DFT results

Q: What does r2SCAN+rVV10 give for the reaction B (adatom) + Ge (top layer) → B (top layer) + Ge (adatom) (incorporation of an adatom) on clean Ge(001)-2×1 (2.56 nm² cell)?
A: The avg. B-substrate bond distance (adatom) is 2.06 angstrom.

Q: What does LAK + Boltzmann transport with a constant mean free path give for filled skutterudite Ru$_{4}$LaSb$_{12}$ (r2SCAN structure) (remark: the same calculation in r2SCAN missed its lab check)?
A: The ordinary Hall coefficient for ω$_{cτ}$ ≪ 1 at 295 K (R$_{H}$ < 0 for electrons) is 16.1 ×10⁻¹⁰ m³/C.